Fr2PdBr2Cl2 (Cmmm, no. 65)
functional: r2SCAN+rVV10
mass per unit volume: 4.65 g/cm^3
formation energy ΔE_cp relative to the most competing phases: 16 meV atom⁻¹

MnF3 (Cmcm, no. 63)
functional: r2SCAN+U
mass per unit volume: 3.88 g/cm^3
formation energy ΔE_cp relative to the most competing phases: 90 meV atom⁻¹
experimental value: MnF3 (triclinic, distorted rhombohedral, P-1): density = 3.66 g/cm³ (powder, X-ray diffraction)

LiNbCoGa (F-43m)
functional: DFT (PBE)
mass per unit volume: 7.28 g/cm^3
formation energy ΔE_cp relative to the most competing phases: -38 meV atom⁻¹
atomisation energy per atom: 4.39 eV per atom

MgVMnH6 (F-43m, no. 216)
functional: r2SCAN meta-GGA
mass per unit volume: 3.67 g/cm^3
atomisation energy per atom: 2.76 eV per atom

TiGa (Cmcm, no. 63)
functional: r2SCAN meta-GGA
mass per unit volume: 5.98 g/cm^3
formation energy ΔE_cp relative to the most competing phases: 49 meV atom⁻¹
atomisation energy per atom: 4.24 eV per atom
N(E_F): 0.74 per eV per atom

SiO2 (I-42d, no. 122)
functional: DFT (PBE)
mass per unit volume: 2.91 g/cm^3
formation energy ΔE_cp relative to the most competing phases: 125 meV atom⁻¹
atomisation energy per atom: 6.26 eV per atom
experimental value: SiO2 (amorphous): cohesive energy = 1851.5 kJ/mol (298 K, enthalpy of atomisation from thermochemical data); SiO2 (low-tridymite): density = 2.26 g/cm³ (298 K)

FeNi3 (P6_3/mmc, no. 194)
functional: DFT (PBE)
mass per unit volume: 8.65 g/cm^3
formation energy ΔE_cp relative to the most competing phases: 11 meV atom⁻¹
atomisation energy per atom: 4.87 eV per atom
N(E_F): 0.89 per eV per atom

Ca2Ni3F12 (R-3, no. 148)
functional: r2SCAN+U
mass per unit volume: 3.66 g/cm^3
formation energy ΔE_cp relative to the most competing phases: 24 meV atom⁻¹